Simulation summary

formula & space group & case & method & remark & result \\
\hline
orthorhombic NiSi & #62 & Mg in solid solution, chemical-potential range limited by precipitation of the pure elements or by vacancies forming spontaneously, without other compounds as competing phases & optB86b-vdW on r²SCAN geometries & the same calculation in r2SCAN missed its lab check; this route is in doubt & equilibrium activation energy of diffusion by Si vacancies, from its most stable site (Ni-rich) 2.20 eV; equilibrium activation energy of diffusion by Si vacancies, from its most stable site (Si-rich) 3.18 eV \\
tetragonal WSi2 & #139 & Na in solid solution, chemical-potential range limited by precipitation of the pure elements or by vacancies forming spontaneously, without other compounds as competing phases & PBEsol on r²SCAN geometries & the same calculation in r2SCAN missed its lab check; may not be converged with the cell's size; this route is in doubt & equilibrium activation energy of diffusion by Si vacancies, from its most stable site (W-rich) 2.60 eV; equilibrium activation energy of diffusion by Si vacancies, from its most stable site (Si-rich) 3.99 eV \\
tetragonal MoSi2 & #139 & Ge in solid solution, chemical-potential range limited by precipitation of the pure elements or by vacancies forming spontaneously, without other compounds as competing phases & optB86b-vdW on r²SCAN geometries & the same calculation in r2SCAN missed its lab check; may not be converged with the cell's size; this route is in doubt & equilibrium activation energy of diffusion by Si vacancies, from its most stable site (Mo-rich) 2.04 eV; equilibrium activation energy of diffusion by Si vacancies, from its most stable site (Si-rich) 2.73 eV \\